| Formula | Space group | Case | Functional | Strain energy [meV atom⁻¹] | Mean in-plane normal stress in the tension-positive convention [GPa] |
|---|---|---|---|---|---|
| 2H-SSeW | No. 186 | (0001)-plane biaxial strain: +2% | PET-OMat-S+D3(BJ) (machine-learned potential) | 11.32 | 4.735 |
| triclinic ordered KLi4Ta0.5Nb0.5O5 | No. 1 | (010)-plane biaxial strain: -0.8% | DFT (LDA) | 0.973 | -1.486 |
| Sr3AlNbO7 | I4mm | -0.5% biaxial strain in the (001) plane | MACE-MPA-0 (machine-learned potential) | 0.377 | -0.864 |
| orthorhombic BaO6PbSrTi | No. 25 | (001)-plane biaxial strain: +0.8% | PET-OMat-S (machine-learned potential) | 1.342 | 1.765 |